First-principles data

* rhombohedral Hf3Ti2C2N3 (space group R-3m, #166), v(C)[0], calculated in a cell of 40 atoms: r2SCAN+SOC DOS within ~0.4 eV of EF 0.310 states/eV per atom
* C15 Mg2Th, Th(Mg)[0], calculated in a cell of 24 atoms: HSE06 DOS within ~0.4 eV of EF 0.836 states/eV per atom
* rhombohedral Zr2Ti3C5 (space group R-3m, #166), O(i)[0], calculated in a cell of 40 atoms: HISS DOS within ~0.4 eV of EF 0.095 states/eV per atom
* Sc2Co3Pt (space group R-3m), Zn substituting for Co, 8.33% Zn: r²SCAN DOS within ~0.4 eV of EF 0.661 states/eV per atom, DOS spin polarization near EF -32.59 %, net magnetic moment of the simulation cell (spin only) 11.41 Bohr magnetons, maximum local spin moment 1.539 Bohr magnetons
* hexagonal Zr6CoSn2 (space group P-62m, #189), v(Sn)[0], calculated in a cell of 27 atoms: GGA-PBEsol DOS within ~0.4 eV of EF 1.065 states/eV per atom
* Hf3Cu2Zn9 (space group C2/m), neutral Zn-on-Hf antisite (18-fold site), 28-atom cell: r²SCAN DOS within ~0.4 eV of EF 0.401 states/eV per atom
* A15 niobium-germanium, Li(Ge), 1 of 8 replaced: GGA-PBEsol DOS within ~0.4 eV of EF 1.113 states/eV per atom
* orthorhombic Ti5VN3 (space group Cmmm, #65), Cr(V), 1 of 4 replaced: GGA-PBEsol DOS within ~0.4 eV of EF 0.550 states/eV per atom, DOS spin polarization near EF 0.37 %, net magnetic moment of the simulation cell (spin only) 0.683 Bohr magnetons, maximum local spin moment 0.471 Bohr magnetons